Simulation summary

tetragonal Sm-Cu-In compound Sm₂Cu₂In (space group P4/mbm) by r²SCAN -> energy above the convex hull 0.0 meV per atom
monoclinic C₈H₇CuO₂S (space group Pc) by r²SCAN + SOC -> intrinsic electrical conductivity divided by the relaxation time at 600 K 1.6e-05 ×10¹⁸ per Ω m s, intrinsic electrical conductivity divided by the relaxation time at 900 K 0.0018 ×10¹⁸ per Ω m s
tetragonal Ir-Ti-Sn compound Ir₂TiSn (space group I4/mmm), 193Ir Mössbauer spectroscopy by r²SCAN -> iridium quadrupole splitting Δ -0.08 mm/s, EFG V_zz (Ir) -0.50 ×10²¹ V/m², quadrupole asymmetry parameter for iridium 0.00
rutile SnO₂ (space group P4₂/mnm), tin self-interstitial, under the most favorable growth conditions for the defect by r²SCAN with HSE06 band edges (remark: further charges may be stable) -> ΔH_f (E_F = E_VBM + E_g/2) 0.52 eV
tetragonal Mn-Pd-Zn compound MnPd₅Zn₄ (space group P4/mmm) by r²SCAN + SOC -> orbital moment μ_L of Mn for spins parallel to the c axis 0.012 μB, orbital magnetic moment of manganese with spins along the a axis 0.013 μB
tetragonal perovskite BaTiO₃, substitutional tantalum on the barium site, under the most favorable growth conditions for the defect by r²SCAN with HSE06 band edges (remark: further charges may be stable; By its imaginary polar vibration the perfect crystal would distort at 0 K, and these numbers are for the undistorted form) -> ΔH_f (E_F = E_VBM + E_g/2) -1.57 eV
bixbyite In₂O₃ (space group Ia-3), substitutional tin on the indium site, 8a site at (0, 0, 0) by r²SCAN with HSE06 band edges (remark: further charges may be stable; Its formation energy is below zero at every Fermi level, so either the crystal takes up this defect in bulk, or a competing phase that would limit it isn't listed) -> (+/0) donor level above the valence band 2.57 eV
monoclinic lutetium niobium oxide (LuNbO₄) (space group P2/c), niobium self-interstitial, under the most favorable growth conditions for the defect by r²SCAN with HSE06 band edges -> ΔH_f (E_F = E_VBM + E_g/2) 0.49 eV